First-principles data

- Au3Ag7 (space group C2/m), (110) surface, 7.8 Å film: DFT (PBEsol) DOS within ~0.2 eV of EF 0.307 states/eV per atom
- Ti5Co3Al2 (space group P4/mmm): BEEF-vdW (remark: doubtful) net spin moment 0.07 μ_B/atom
- Sr4Cu4ScAl3N4 (space group I4mm): r2SCAN+D3(BJ)-ATM+SOC (remark: doubtful: it includes the strain energy of another functional's geometry) formation energy from the elements -0.60 eV atom⁻¹
- La3Ag2Zn (space group P4/mmm): DFT (PBEsol) volume 26.0 Å³ per atom